Crystal & Symmetry & Theory & Mean distance from the Ru site to its 6 nearest neighbours [Å] \\
\hline
RuNi₃Si₄ & Pm & DFT (PBEsol) & 2.400 \\
Sb₂RuAlO₆ & C2/m & DFT (PBEsol) & 1.975 \\